Computed values

elemental silicon, Nb at a substitutional site, spin-1/2 center with net charge 0 and nearly D_2d geometry / DFT-HSE06 / net unpaired spin on all niobium atoms combined 0.83 electrons / net unpaired spin on all silicon atoms combined 0.17 electrons